Computed values

Q: What does DFT-r2SCAN give for the (010) surface of La3Pt2Zn3 (space group Cmcm)?
A: The surface energy σ is 0.80 J m⁻².

Q: What does DFT-r2SCAN give for the (331) surface of Hf2RuOs (space group Fm-3m)?
A: The surface energy σ is 2.89 J m⁻².

Q: What does r²SCAN+D4 give for the (001) surface plane of titanium selenide (TiSe₃) (space group P2₁/m, #11)?
A: The surface energy σ is 0.15 J m⁻².

Q: What does DFT-r2SCAN give for the (101̄0) surface plane of copper silicide (Cu₅Si) (space group P6̄2m, #189)?
A: The surface energy σ is 1.51 J m⁻².

Task: estimate the DFT-r2SCAN result for the (110) surface plane of Al₂Ca₅Si₃O₁₄ (space group P1, #1).
Answer: surface energy σ 1.19 J m⁻²

Task: estimate the DFT-r2SCAN result for the (110) surface plane of Fe₅Zn₄ intermetallic (space group I4/mmm, #139).
Answer: surface energy σ 1.44 J m⁻²

Q: What does DFT-r2SCAN give for the (211) surface plane of niobium molybdenum silicide (NbMo₄Si₃) (space group I4/mcm, #140)?
A: The surface energy σ is 2.38 J m⁻².

Q: What does r²SCAN+U+rVV10 give for the (100) surface of Ba2NiWO6 (space group Fm-3m)?
A: The surface energy σ is 1.49 J m⁻².